DFT results

Task: estimate the DFT-r2SCAN result for Ba3Au2Ga2 in Immm.
Answer: 4p-projected electron count per Ga site in the occupied bands 2.8 and occupied Ga 4p band centre relative to E_F -2.14 eV

Q: What does r2SCAN+rVV10 give for C12H16Br2CuN4O2 in P-1, no. 2?
A: The NN H–C separation is 1.08 angstrom, the NN N–C separation is 1.32 angstrom, the NN C–O separation is 1.34 angstrom, the NN N–Cu separation is 2.01 angstrom and the NN Cu–Br separation is 2.44 angstrom.

Task: estimate the r2SCAN+rVV10 result for CsLiNpCl6 in P-31c, no. 163.
Answer: NN Li–Cl separation 2.57 angstrom, NN Np–Cl separation 2.61 angstrom and NN Cs–Cl separation 3.43 angstrom

Task: estimate the DFT-r2SCAN result for Y2Pd4Ga3Sn in P-4m2.
Answer: Im ε_inter at ħω = 3 eV 8.6 and Im ε_inter at ħω = 5 eV 6.3

Q: What does DFT-r2SCAN give for CaPd7Bi2 in I4/mmm, no. 139?
A: The EFG tensor eigenvalue V_zz for Ca is -0.41 ×10²¹ V/m², the η_Q(Ca) is 0.00, the unsigned quadrupole coupling constant (QCC) of Ca is 0.403 MHz, the highest Ca NQR frequency is 0.086 MHz, the EFG tensor eigenvalue V_zz for Bi is -22.4 ×10²¹ V/m² and the η_Q(Bi) is 0.00.

Q: What does DFT-r2SCAN give for La2Au4Ge3Bi in P-4m2, no. 115?
A: The reflectance (λ = 450 nm) is 55 %, the reflectance (λ = 550 nm) is 55 %, the reflectance (λ = 633 nm) is 57 % and the reflectance (λ = 650 nm) is 57 %.

Q: What does DFT-r2SCAN give for Ca2La2MgTi3O12 in P2_1/c, no. 14?
A: The 5d-projected electron count per La site in the occupied bands is 1.2, the La 5d-band center vs. VBM (occupied states) is -2.47 eV, the 4f-projected electron count per La site in the occupied bands is 0.2, the La 4f-band center vs. VBM (occupied states) is -1.48 eV, the 3d-projected electron count per Ti site in the occupied bands is 2.0 and the Ti 3d-band center vs. VBM (occupied states) is -3.41 eV.

Q: What does r2SCAN+U give for RhMoO4 in I4_1md, no. 109?
A: The average Bader charge of Rh is 1.53 e, the average Bader charge of Mo is 2.60 e and the average Bader charge of O is -1.03 e.